Simulation summary

Crystal & Space group & Functional & Result \\
\hline
trigonal NpSrRbBr$_{6}$ & P-31c & r²SCAN+rVV10 & magnetic polarization J 0.13 T \\
Sr2NiIrO6 & P1 & r²SCAN+U & m$_{h}$* (25° from c) 3.0 m₀; hole effective mass at 6° from the normal to the bc plane 4.4 m₀; hole effective mass at 30° from the normal to the ac plane 4.7 m₀ \\